Crystal; Symmetry; Case; Method; Remark; Result
As1 Co1 Pt1; F-43m; -; HSEsol; -; "density of states N(E) averaged over approximately E_F ± 0.2 eV 0.423 states/eV per atom; spin polarization ratio near the Fermi energy -8.83 %; largest atomic spin magnetic moment 1.691 μB"
Cr6 Ir1 Rh1; Pm-3; +2% (001) biaxial strain, out-of-plane dimension fixed; v2-sregTM; -; density of states N(E) averaged over approximately E_F ± 0.2 eV 1.605 states/eV per atom
Cr4 Ta1 W4; I4/mmm; at p = 3 GPa; HSE06 hybrid DFT; -; density of states N(E) averaged over approximately E_F ± 0.2 eV 0.377 states/eV per atom
Ni4In3; I4/mmm; -; DFT (PBEsol); doubtful; density of states N(E) averaged over approximately E_F ± 0.2 eV 0.704 states/eV per atom
BaCuSO; Pmmm; -; DFT (PBEsol); -; "density of states N(E) averaged over approximately E_F ± 0.2 eV 0.407 states/eV per atom; Fermi velocity averaged over the Fermi surface 4.386 10⁵ m/s"
Cu1 Ge1 P1 Se1; R3m; -0.75% isotropic strain within the (10-10) plane; DFT (PBEsol); -; "density of states N(E) averaged over approximately E_F ± 0.2 eV 0.181 states/eV per atom; Fermi velocity averaged over the Fermi surface 4.069 10⁵ m/s; ΔE vs. the undeformed cell 0.904 meV atom⁻¹; average in-plane normal stress (+ tensile, − compressive) -0.914 GPa"
WV2C; Cmcm; +3% uniaxial strain along [100]; r2SCAN meta-GGA; -; "density of states N(E) averaged over approximately E_F ± 0.2 eV 0.449 states/eV per atom; ΔE vs. the undeformed cell 10.61 meV atom⁻¹; longitudinal stress in uniaxial tension (+) or compression (−) 10.05 GPa"
Cu1 Fe1 Ir6; P4/mmm; -2.4% axial strain in the [110] direction; SOGGA; -; "density of states N(E) averaged over approximately E_F ± 0.2 eV 1.195 states/eV per atom; largest atomic spin magnetic moment 0.000 μB"
Ge1 In1 Pd6; I4/mmm; in the Au6InGe lattice; r2SCAN meta-GGA; -; density of states N(E) averaged over approximately E_F ± 0.2 eV 0.621 states/eV per atom
Ge2 Ir3 Pd1; P-6m2; -; r²SCAN+rVV10; -; density of states N(E) averaged over approximately E_F ± 0.2 eV 0.408 states/eV per atom
Au5 W1; P-62m; -1.2% isotropic strain within the (0001) plane; DFT (PBEsol); -; "density of states N(E) averaged over approximately E_F ± 0.2 eV 0.609 states/eV per atom; ΔE vs. the undeformed cell 5.658 meV atom⁻¹; average in-plane normal stress (+ tensile, − compressive) -4.370 GPa"
La1 Si2 Sr1 Zn2; P-3m1; -; LAK; -; density of states N(E) averaged over approximately E_F ± 0.2 eV 0.359 states/eV per atom
ErZrCo2; P4/mmm; -; optB88-vdW+U+SOC; -; "density of states N(E) averaged over approximately E_F ± 0.2 eV 0.740 states/eV per atom; largest atomic spin magnetic moment 2.812 μB; largest magnitude of the atomic orbital moment μ_L 2.510 μB"
As2 Ni2 Yb1; I4/mmm; -1% isotropic strain within the (100) plane; MS-B86bl; -; "density of states N(E) averaged over approximately E_F ± 0.2 eV 0.445 states/eV per atom; ΔE vs. the undeformed cell 2.146 meV atom⁻¹; average in-plane normal stress (+ tensile, − compressive) -2.203 GPa"
LuCrRh6; P4/mmm; -; HSE06 hybrid DFT; -; "density of states N(E) averaged over approximately E_F ± 0.2 eV 0.465 states/eV per atom; Voigt–Reuss–Hill shear modulus 130.5 GPa; modulus of elasticity (Hill average) 329.5 GPa; elastic stiffness c11 370.6 GPa; elastic stiffness c12 173.3 GPa; elastic stiffness c13 160.3 GPa"
Ag3 Cu3 Sn2; R3m; at p = 1.5 GPa; r2SCAN meta-GGA; -; density of states N(E) averaged over approximately E_F ± 0.2 eV 0.211 states/eV per atom
Al; Fm-3m; +2.25% shear strain between [001] and [110]; r²SCAN+D4; -; "density of states N(E) averaged over approximately E_F ± 0.2 eV 0.345 states/eV per atom; Fermi velocity averaged over the Fermi surface 15.39 10⁵ m/s; ΔE vs. the undeformed cell 1.182 meV atom⁻¹; tangential stress 1.328 GPa"
Pd1 Y3 Zn2; P4/mmm; +2.4% strain along [001], no Poisson relaxation; DFT (PBEsol); -; "density of states N(E) averaged over approximately E_F ± 0.2 eV 0.717 states/eV per atom; ΔE vs. the undeformed cell 3.282 meV atom⁻¹; longitudinal stress in uniaxial tension (+) or compression (−) 2.529 GPa"
Al2 As3 B2 N1; Amm2; -; rSCAN; -; density of states N(E) averaged over approximately E_F ± 0.2 eV 0.123 states/eV per atom
Al3 Ga1 Mn1; Imma; +1.5% isotropic strain within the (001) plane; r2SCAN meta-GGA; -; "density of states N(E) averaged over approximately E_F ± 0.2 eV 0.370 states/eV per atom; spin polarization ratio near the Fermi energy -8.69 %; largest atomic spin magnetic moment 1.991 μB"
CsNa2As; R3m; -; DFT (PBEsol); -; "density of states N(E) averaged over approximately E_F ± 0.2 eV 0.251 states/eV per atom; Fermi velocity averaged over the Fermi surface 1.272 10⁵ m/s"
Pt5NiSnSi2; I-4m2; on the lattice of Pt5NiGeSi2; vdW-DF2; -; density of states N(E) averaged over approximately E_F ± 0.2 eV 0.326 states/eV per atom
Fe2 Ni1 P1 Zn1; P4/mmm; -; AM05; not the ground state; "density of states N(E) averaged over approximately E_F ± 0.2 eV 0.832 states/eV per atom; spin polarization ratio near the Fermi energy -52.10 %; largest atomic spin magnetic moment 1.873 μB"
Cu1 F6 Si1; R-3; -; DFT (PBEsol); -; "density of states N(E) averaged over approximately E_F ± 0.2 eV 0.663 states/eV per atom; spin polarization ratio near the Fermi energy -100 %; largest atomic spin magnetic moment 0.780 μB"
Cu3 Ni2 Pd2 Ti1; P4mm; in the MnNi2Pd2Cu3 lattice; DFT (PBEsol); -; density of states N(E) averaged over approximately E_F ± 0.2 eV 0.316 states/eV per atom
C2 Ge1 Mo4 P1; P-6m2; -; DFT (PBEsol); -; density of states N(E) averaged over approximately E_F ± 0.2 eV 0.621 states/eV per atom
Hf2 In1 Si2; Immm; in the Hf2AlSi2 lattice; SCAN+rVV10; -; density of states N(E) averaged over approximately E_F ± 0.2 eV 0.347 states/eV per atom
Fe2 Ni2 Pt3; Cm; -1% isotropic strain within the (010) plane; r2SCAN meta-GGA; -; "density of states N(E) averaged over approximately E_F ± 0.2 eV 0.777 states/eV per atom; spin polarization ratio near the Fermi energy -57.68 %; largest atomic spin magnetic moment 3.156 μB"
Co4 Ti5 W1; P4/mmm; at p = 10 GPa; DFT (PBEsol); -; density of states N(E) averaged over approximately E_F ± 0.2 eV 0.989 states/eV per atom
γ′-TiCo3; -; +0.8% axial strain in the [111] direction; r2SCAN meta-GGA; doubtful; "density of states N(E) averaged over approximately E_F ± 0.2 eV 0.819 states/eV per atom; Fermi velocity averaged over the Fermi surface 2.809 10⁵ m/s; spin polarization ratio near the Fermi energy -92.73 %; largest atomic spin magnetic moment 1.292 μB; ΔE vs. the undeformed cell 0.785 meV atom⁻¹; longitudinal stress in uniaxial tension (+) or compression (−) 2.700 GPa"
Pt2Si3; P63/mmc; at 12 GPa; M06-SX; -; density of states N(E) averaged over approximately E_F ± 0.2 eV 0.180 states/eV per atom
Cu1 Lu2 O4; I4/mmm; -; HSE06 hybrid DFT; -; density of states N(E) averaged over approximately E_F ± 0.2 eV 0.077 states/eV per atom